First-principles data

Pb$_6$S$_2$TeSe$_3$ [Cm]
functional: GGA-PBEsol
remark: doubtful: the gap is so narrow that the bands may be inverted
effective mass of electrons: 0.10 m0

CsRbAu2SSe [Pm]
functional: r²SCAN
effective mass of electrons: 0.31 m0

LaAuAsH [P3m1]
functional: WC
remark: doubtful: the gap is so narrow that the bands may be inverted
effective mass of electrons: 0.65 m0

Ga$_8$Te$_5$SeS$_2$ [Pm]
functional: r2SCAN+D3(BJ)
effective mass of electrons: 0.32 m0

BaAlGaO$_4$ [P6$_3$]
functional: WC
effective mass of electrons: 0.40 m0

FrAt (francium astatide) [Pm$\bar{3}$m]
functional: r²SCAN
effective mass of electrons: 0.22 m0

SnSiO$_4$ [F$\bar{4}$3m]
functional: GGA-PBEsol
effective mass of electrons: 0.48 m0

Sb$_4$SiSe$_7$S [R3m]
functional: PBEsol+D3
remark: doubtful
effective mass of electrons: 0.20 m0

ScInN$_2$ [Pmma]
functional: SCAN+rVV10
effective mass of electrons: 0.39 m0

YPSe$_4$ [P$\bar{1}$], ultrathin sheet, 1-layer
functional: HISS
effective mass of electrons: 0.78 m0

TaIrZn$_2$ [F$\bar{4}$3m]
functional: r²SCAN
remark: doubtful: the gap is so narrow that the bands may be inverted
effective mass of electrons: 0.78 m0

Bi3GaO6 [P21/c]
functional: HISS+SOC
effective mass of electrons: 0.79 m0

Sr$_4$Mg$_2$BiP$_3$ [Cm]
functional: LDA
effective mass of electrons: 0.14 m0

Mo2SeTe3 [C2/m]
functional: rMS-RPBEl
effective mass of electrons: 0.57 m0

Tl$_2$HSBr [P2$_1$/m]
functional: LDA
effective mass of electrons: 0.29 m0

BaBePH [P3m1]
functional: rVV10+SOC
effective mass of electrons: 0.87 m0

Cs$_2$OsO$_4$ [I$\bar{4}$2m]
functional: LDA
effective mass of electrons: 2.50 m0

In$_2$SeS [Pmn2$_1$]
functional: HSE12
effective mass of electrons: 0.39 m0

InGa$_3$P$_3$Sb [Pm]
functional: r²SCAN
remark: doubtful: the gap is so narrow that the bands may be inverted
effective mass of electrons: 0.08 m0

Ca$_3$SO$_5$ [Imm2]
functional: GGA-PBEsol
effective mass of electrons: 0.53 m0

Sc3GaAlN5 [Imm2]
functional: r2SCAN+D3(BJ)-ATM
effective mass of electrons: 0.37 m0

Ba$_2$In$_2$O$_5$ (barium indate) [C2/m]
functional: GGA-PBEsol
effective mass of electrons: 0.29 m0

Rb$_3$Te$_2$Se [P3]
functional: vdW-DF2
effective mass of electrons: 0.29 m0

MgPbSe$_2$ [R3m]
functional: LDA
remark: doubtful
effective mass of electrons: 0.33 m0